Mn2Co2Ni2Au2N (Fmmm) | HSE06 | calculated band gap: 0.0 eV